Computed values

TiZn4Mg11S16 in I-42m, #121 / DFT (r2SCAN) (remark: the magnetic order is undecided) / magnetization M 0.06 μ_B/atom
TiAl6NiO12 in P-1, #2 / DFT (r2SCAN) / formation energy per atom -3.06 eV/atom
AuPdTi6 in P4/mmm, #123 / DFT (r2SCAN) / average energy of a set of vacancies 1.38 eV
NaCdAlF6 in P6322 / r²SCAN+rVV10 / bulk elastic modulus 86 GPa
SnInI3 in Pnma, #62 / r²SCAN+rVV10 / formation energy per atom -0.51 eV/atom
YCu4In in F-43m, no spin / DFT (r2SCAN) / formation energy per atom -0.30 eV/atom
AlBeScC2 in P3m1, #156 / DFT (r2SCAN) / formation energy per atom -0.54 eV/atom
TaSbO5 (111) surface in Cc, #9 / DFT (r2SCAN) (remark: may be polar) / specific surface energy 1.26 J/m2
Hf31CaC16N16 (110) surface in Cm, #8 / DFT (r2SCAN) / E_ad (intact CH4, r2SCAN) -0.15 eV
Ta4Ni9Li10O24 in P1, #1 / DFT (r2SCAN) / largest local moment 1.62 Bohr magnetons / magnetization 0.05 T / ferromagnetic stabilization energy relative to the lowest competing magnetic order -62 meV per magnetic atom
Ga2VO8As in Amm2, #38 / DFT (r2SCAN) / magnetization M 0.00 μ_B/atom
Hf4Sc4Ge7Se21 in P3, #143 / r²SCAN+D4 / magnetization M 0.00 μ_B/atom